Q: What does PBE+D3(BJ) give for In2SbBi in P4mm, #99?
A: The volume is 28.6 A^3/atom.

Q: What does DFT-PBEsol give for MnIrPt4Al2 in R-3m, #166?
A: The enthalpy of formation is -0.48 eV/atom.

Q: What does PBE+U give for Gd3MoC7 in Cmcm, #63?
A: The volume is 12.6 A^3/atom.

Q: What does HSE06@PBE give for GeO in Pmn21, #31?
A: The computed energy band gap is 1.81 eV.

Q: What does PBE+D3(BJ) give for PbAs2Nb2O9 in I4/mmm, #139?
A: The directionally averaged hole effective mass (harmonic mean) is 1.998 m0.

Task: estimate the SevenNet-0 (machine-learned potential) result for TaSiC2 in P63mc, #186 (remark: doubtful: it relaxed to a cell whose proportions differ from the given one's by over 8%).
Answer: wavenumber of the lowest-lying optical phonon at the Brillouin zone centre (negative if imaginary) 65.46 cm^-1

Q: What does PBEsol+D3(BJ) give for SrCdS2O8 in Amm2 (on the lattice of CaCdS2O8)?
A: The average electron effective mass is 0.49 m0.

Task: estimate the DFT-r2SCAN result for wurtzite BeTe.
Answer: C33 140.4 GPa and C44 35.06 GPa

Q: What does DFT-PBE give for Pd2In3 in P-3m1, #164?
A: The volume is 20.7 A^3/atom.

Task: estimate the DFT-PBEsol result for MoSi4C5 in P3m1, #156 (+3% uniaxial strain along [0001], other dimensions held).
Answer: mean nearest-neighbor separation 1.912 Å, distance from molybdenum to the closest atom in its first coordination shell 2.027 Å and longest Mo bond length in the first coordination shell 2.151 Å

Q: What does HSE06@PBE give for MgLa2O4 in I4/mmm, #139?
A: The computed Eg^dir is 4.375 eV.

Task: estimate the DFT-PBE result for Mn6AlGaC2 in Fm-3m, #225 (+1.6% uniaxial strain along [111], other dimensions held).
Answer: mean nearest-neighbor separation 2.072 Å, distance from aluminum to the closest atom in its first coordination shell 2.695 Å and longest Al bond length in the first coordination shell 2.724 Å